We ran r²SCAN on a V(Cr)^{0} center in MoCrAl (space group I4mm, No. 107) (relative to the pure elements, supercell of 27 atoms) (remark: doubtful: it includes the strain energy of another functional's geometry) and found that its formation energy is 1.47 eV. We ran SevenNet-l3i5+D3(BJ) (machine-learned potential) on a Bi(Te)^{0} center (5-fold site) in BiSb3S3Te3 (space group Cm, No. 8) (relative to the pure elements, supercell of 30 atoms) and found that its formation energy is 0.37 eV. When a Se(S)^{0} center (site 1 of 3) in NbWS3Se (space group P3m1, No. 156) (relative to the pure elements, supercell of 24 atoms) is calculated with r²SCAN (remark: doubtful: it includes the strain energy of another functional's geometry), the formation energy is 0.48 eV. When a V(Cd)^{0} center in CdGa2O4 spinel (relative to the pure elements, supercell of 28 atoms) is calculated with PW91 (remark: doubtful: it includes the strain energy of another functional's geometry), the formation energy is 5.27 eV.